DFT results

According to PBEsol on rescaled r²SCAN geometries, cleavage through a sheet of Ti on Cu sites in the (111) plane of Cu [Fm-3m] (4.52 Ti atoms/nm² (1 per 4 primitive surface cells), charge-neutral supercell, cleaved between atomic layers 2.06 Å apart) (remark: not checked against measurements; may be of another magnetic state) has a relaxed work of separation (both faces together) of 3.23 J/m².

According to RPBE on rescaled r²SCAN geometries, cleavage on the (111) plane of CoSi2 [Fm-3m] (CaF2 prototype, two Si-terminated surfaces, initial interplanar distance 1.53 Å at the cleavage plane) (remark: not checked against measurements) has a relaxed work of separation (both faces together, in the 1×1 cell) of 2.62 J/m², a rigid work of separation (both faces together, unrelaxed) of 2.71 J/m² and a peak traction (in rigid separation, estimated at r2SCAN's peak opening) of 26.3 GPa.